Computed values

DFT (PBEsol) gives rhombohedral Co4Pd2Ni (R3m) an a of 2.570 angstrom and a cell parameter along the c axis of 43.37 angstrom.
r²SCAN+rVV10 predicts that Ge2Sb4SeTe7 (Pm) has an a of 7.289 angstrom, a lattice constant b of 4.221 angstrom and a cell parameter along the c axis of 14.14 angstrom.
DFT (r2SCAN) gives AgCd2GaO4 (I-42m) an a of 5.182 angstrom and a cell parameter along the c axis of 8.828 angstrom.
DFT (PBEsol) gives rhombohedral CaPuO4 (R-3m) an a of 3.836 angstrom, a cell parameter along the c axis of 17.31 angstrom, a D_calc of 7.862 g/cm³, a mean nearest-neighbour distance of 2.124 angstrom and a minimum interatomic distance of 1.942 angstrom.